Simulation summary

hybrid DFT (HSE06) gives WCoIr [Imm2] (remark: doubtful: it relaxed to a cell whose proportions differ from the given one's by over 8%) a cell volume per atom of 13.9 Å^3/atom.
PET-OMat-S (machine-learned potential) predicts that Cu2MgGeTe4 [I-42m, No. 121] (at 2 GPa) has a cell volume per atom of 28.0 Å^3/atom.
PBEsol+SOC gives ZnAuYLa [F-43m, No. 216] a lowest Γ-point phonon frequency excluding acoustic modes (imaginary reported as negative) of 59.99 1/cm.
DFT (PBEsol) gives Fe2RuCuSr2Si4 [C222, No. 21] (remark: doubtful) a density of states within about 0.2 eV of the Fermi energy of 0.673 states/eV per atom, a spin polarization near the Fermi level of -3.96 % and a largest local spin magnetic moment μ_spin of 1.193 μB.
LC-ωPBE gives full-Heusler AlFe2Nb [Fm-3m, No. 225] ((110) biaxial strain, ε∥ = +2%, ε⊥ = 0) a calculated electronic band gap of 5.52 eV.
DFT (PBEsol) gives V4CN3 [P2/m] (on the lattice of Nb4CN3) a calculated electronic band gap of 0.00 eV.
SOGGA11 gives PtRh2Hf3 [P4/mmm, No. 123] an E_f of -0.95 eV/atom.
hybrid DFT (HSE06) gives MgCd2AsClI2 [Pm] a calculated lowest direct band-gap energy E_dir of 1.841 eV.
DFT (LDA) gives Sn4GeSi3 [Cm] an E_f of 0.12 eV/atom.
MACE-MPA-0 (machine-learned potential) predicts that MnSrCs2Br6 [Fm-3m, No. 225] has a K0 of 22 GPa.
LAK gives InCuFeTi [F-43m, No. 216] (remark: not the ground state; doubtful) a net spin moment of 0.37 μB per atom.
PET-OMat-S (machine-learned potential) gives Hf2ZrIr6Pt3 [C2/m] (-0.75% biaxial strain in the (001) plane) a strain energy Es of 3.233 meV per atom and a mean in-plane stress (negative in compression) of -4.422 GPa.
hybrid DFT (HSE06) gives CsPSSe2 [Immm, No. 71] (+0.8% uniaxial strain parallel to [100]) a lattice parameter a of 7.595 Å, a length of lattice vector b of 9.622 Å, a length of lattice vector c of 9.883 Å, a density ρ of 3.254 g cm⁻³, an average nearest-neighbour interatomic distance of 2.480 Å and a minimum first-shell coordination distance d_min of S of 2.140 Å.
MN15-L predicts that Sn2ZrS4Se2 [Cm, No. 8] (-0.75% (010) biaxial strain) has a calculated lowest direct band-gap energy E_dir of 1.548 eV.
hybrid DFT (HSE06) predicts that FeCo2Pb [Fm-3m] has a lowest Γ-point phonon frequency excluding acoustic modes (imaginary reported as negative) of 125.4 1/cm.
DFT (PBEsol) predicts that Mn3MoGe2C2 [P3m1, No. 156] has a net spin moment of 0.57 μB per atom.